DFT results

formula  symmetry  system  functional  remark  computed bandgap [eV]  expt.
trigonal Fe₂In₃  P-3m1, #164  under biaxial strain of +2% in the (0001) plane, other dimensions fixed  DFT-HSE06  -  0.00  -
purple plague (AuAl₂)  Fm-3m, #225  -  HSEsol  -  0.00  band gap 0 eV (a metal, no gap)
orthorhombic copper manganese tin sulfide  Fmm2, #42  -  DFT-HSE06  -  1.43  Cu2MnSnS4 (stannite, I-42m): band gap 1.59 eV (direct)
Ti5Ge2Si3  P2/m  at 3 GPa  DFT-r2SCAN  -  0.00  -
tetragonal TaZn  P4/nmm, #129  -  DFT-HSE06  -  0.00  -
tetragonal PbSiAs₂  I-42d, #122  lattice fixed to that of CdSiAs₂  DFT-HSE06  -  0.00  -
ScPt7  Fm-3m  -  DFT (LDA)  -  0.00  -
InB4P3Sb2  R3m  -  DFT-r2SCAN  -  0.00  -
C10H9N3  P-1  at 2 GPa  vdW-DF-cx  -  2.48  -
Zr5As4  P63/mcm  -  rSCAN  -  0.00  -
BaCaZr2O6  P4/mmm  on the lattice of BaCaTi2O6  DFT-r2SCAN  -  4.05  -
rhombohedral RbNa₂Au₃BiAs  R3m, #160  -  DFT-r2SCAN  -  0.46  -
hexagonal Ta₆FeP₂  P-62m, #189  -  DFT-HSE06  -  0.00  -
monoclinic AuCu₅Sn₆  C2/m, #12  +4.5% [001]/[010] shear strain  DFT-PBEsol  -  0.00  -
Cu4Cd2HfSnS8  Amm2  -1.6% uniaxial strain along [100]  DFT-HSE06  -  1.76  -
hexagonal PbCdSe₂  P6₃mc, #186  -  DFT-HSE06  -  1.58  -
rhombohedral InGa₄Al₂As₇  R3m, #160  lattice fixed to that of InGa₄Al₂P₇  optPBE-vdW  -  0.87  -
monoclinic ordered In₀.₈Al₀.₂Sb  Cm, #8  -  DFT-PBEsol  -  0.00  -
tetragonal ZrPt₃  I4/mmm, #139  -  DFT (LDA)  -  0.00  -
hexagonal Ba₃As₂Sb  P-62m, #189  (10-10) in-plane biaxial strain of -3.6%  MGGAC  -  0.91  -
orthorhombic Ag₁₂CuAu  Cmmm, #65  +1% uniaxial deformation along [100]  TASK  -  0.00  -
tetragonal titanium(III) oxyfluoride  P4₁2₁2, #92  -  DFT-HSE06  doubtful  1.80  -
monoclinic MgHgZn₂TeSe₃  Cm, #8  Cm-type order, 50% pairs of dissimilar atoms  HSE12s  -  1.83  -
Ag2HgSiS4  Pmn21  -  PBE0  -  2.42  -